First-principles data

When Tl₂Y₂HfSe₆ [C2/m] is calculated with r2SCAN+rVV10, the electrons per atom (filled shells, Tl 6s) is 1.9, the band centre from the valence band top (filled shells, Tl 6s) is -4.68 eV, the electrons per atom (filled shells, Tl 6p) is 0.9, the electrons per atom (filled shells, Y 4d) is 1.8, the electrons per atom (filled shells, Hf 5d) is 2.6 and the electrons per atom (filled shells, Se 4p) is 4.6.